First-principles data

Q: What does DFT-r2SCAN give for YCu8Ga4 in I4/mmm?
A: The gallium 4p occupation number per atom is 2.8 and the occupied Ga 4p band center relative to the Fermi level is -3.99 eV.

Q: What does DFT-r2SCAN give for SnAs2O4 in P21/c?
A: The tin 5s occupation number per atom is 1.7, the centre of gravity of the occupied Sn 5s states with respect to the top of the valence band is -4.12 eV, the tin 5p occupation number per atom is 1.1, the centre of gravity of the occupied Sn 5p states with respect to the top of the valence band is -3.46 eV, the arsenic 4s occupation number per atom is 1.3 and the centre of gravity of the occupied As 4s states with respect to the top of the valence band is -8.01 eV.

Task: estimate the DFT-r2SCAN result for CuMn4S8 in F-43m.
Answer: copper 3d occupation number per atom 9.6, occupied Cu 3d band center relative to the Fermi level -2.72 eV, manganese 3d occupation number per atom 5.2, occupied Mn 3d band center relative to the Fermi level -4.00 eV, sulfur 3p occupation number per atom 4.7 and occupied S 3p band center relative to the Fermi level -3.84 eV

Q: What does DFT-r2SCAN give for BaMg2In2 in P4/nmm?
A: The barium 5p occupation number per atom is 6.0, the occupied Ba 5p band center relative to the Fermi level is -13.76 eV, the indium 5s occupation number per atom is 1.6, the occupied In 5s band center relative to the Fermi level is -5.23 eV, the indium 5p occupation number per atom is 3.2 and the occupied In 5p band center relative to the Fermi level is -1.45 eV.

Task: estimate the DFT-r2SCAN result for ZrRh2Ag in P4/mmm.
Answer: zirconium 4d occupation number per atom 2.9, occupied Zr 4d band center relative to the Fermi level -2.70 eV, rhodium 4d occupation number per atom 8.4, occupied Rh 4d band center relative to the Fermi level -2.05 eV, silver 4d occupation number per atom 9.7 and occupied Ag 4d band center relative to the Fermi level -4.97 eV

Q: What does r2SCAN+rVV10 give for C12H15Cl2NO2S in Cc?
A: The nitrogen 2p occupation number per atom is 3.9, the centre of gravity of the occupied N 2p states with respect to the top of the valence band is -4.48 eV, the sulfur 3p occupation number per atom is 1.6, the centre of gravity of the occupied S 3p states with respect to the top of the valence band is -7.17 eV, the chlorine 3p occupation number per atom is 5.0 and the centre of gravity of the occupied Cl 3p states with respect to the top of the valence band is -2.83 eV.

Task: estimate the r2SCAN+rVV10 result for C9H16O in P31.
Answer: carbon 2p occupation number per atom 3.0, centre of gravity of the occupied C 2p states with respect to the top of the valence band -3.78 eV, hydrogen 1s occupation number per atom 0.7, centre of gravity of the occupied H 1s states with respect to the top of the valence band -4.62 eV, oxygen 2p occupation number per atom 4.7 and centre of gravity of the occupied O 2p states with respect to the top of the valence band -3.29 eV

Task: estimate the DFT-r2SCAN result for SrAu4Ga4 in P42/nmc.
Answer: gold 5d occupation number per atom 9.6, occupied Au 5d band center relative to the Fermi level -5.18 eV, gallium 4s occupation number per atom 1.3, occupied Ga 4s band center relative to the Fermi level -6.48 eV, gallium 4p occupation number per atom 2.4 and occupied Ga 4p band center relative to the Fermi level -3.64 eV

Q: What does r2SCAN+rVV10 give for RbSbSeS in P-1?
A: The rubidium 4p occupation number per atom is 6.0, the centre of gravity of the occupied Rb 4p states with respect to the top of the valence band is -10.33 eV, the antimony 5s occupation number per atom is 1.8, the centre of gravity of the occupied Sb 5s states with respect to the top of the valence band is -8.25 eV, the antimony 5p occupation number per atom is 2.6 and the selenium 4p occupation number per atom is 4.7.

Task: estimate the DFT-r2SCAN result for Cu3Ag in C2/m.
Answer: copper 3d occupation number per atom 9.8, occupied Cu 3d band center relative to the Fermi level -2.77 eV, silver 4d occupation number per atom 9.8 and occupied Ag 4d band center relative to the Fermi level -5.38 eV

Task: estimate the r2SCAN+rVV10 result for C12H18ClIrO in P-1.
Answer: iridium 5d occupation number per atom 7.4, centre of gravity of the occupied Ir 5d states with respect to the top of the valence band -2.76 eV, hydrogen 1s occupation number per atom 0.7, centre of gravity of the occupied H 1s states with respect to the top of the valence band -5.19 eV, carbon 2p occupation number per atom 2.9 and centre of gravity of the occupied C 2p states with respect to the top of the valence band -5.18 eV

Q: What does r2SCAN+rVV10 give for C7H12ClNO6 in P-1?
A: The nitrogen 2p occupation number per atom is 3.9, the centre of gravity of the occupied N 2p states with respect to the top of the valence band is -8.05 eV, the chlorine 3p occupation number per atom is 5.6 and the centre of gravity of the occupied Cl 3p states with respect to the top of the valence band is -1.58 eV.

Q: What does r2SCAN+rVV10 give for C5H3ClCuN2O2 in Pbcm?
A: The copper 3d occupation number per atom is 9.2, the centre of gravity of the occupied Cu 3d states with respect to the top of the valence band is -2.84 eV, the carbon 2p occupation number per atom is 2.2, the centre of gravity of the occupied C 2p states with respect to the top of the valence band is -6.60 eV, the oxygen 2p occupation number per atom is 4.7 and the centre of gravity of the occupied O 2p states with respect to the top of the valence band is -4.78 eV.

Task: estimate the r2SCAN+rVV10 result for BaAg2SnTe3S in P1.
Answer: silver 4d occupation number per atom 9.9, centre of gravity of the occupied Ag 4d states with respect to the top of the valence band -4.27 eV, barium 5p occupation number per atom 6.0, centre of gravity of the occupied Ba 5p states with respect to the top of the valence band -13.90 eV, tin 5s occupation number per atom 1.3 and centre of gravity of the occupied Sn 5s states with respect to the top of the valence band -8.70 eV

Q: What does r2SCAN+rVV10 give for ordered Ba0.5Ca0.5Se in R3m?
A: The barium 5p occupation number per atom is 6.0, the centre of gravity of the occupied Ba 5p states with respect to the top of the valence band is -12.43 eV, the selenium 4p occupation number per atom is 5.4 and the centre of gravity of the occupied Se 4p states with respect to the top of the valence band is -1.30 eV.

Task: estimate the DFT-r2SCAN result for Ca2ZrTiN4 in P2/m.
Answer: zirconium 4d occupation number per atom 2.1, centre of gravity of the occupied Zr 4d states with respect to the top of the valence band -3.08 eV, titanium 3d occupation number per atom 2.2, centre of gravity of the occupied Ti 3d states with respect to the top of the valence band -2.82 eV, nitrogen 2p occupation number per atom 4.4 and centre of gravity of the occupied N 2p states with respect to the top of the valence band -2.41 eV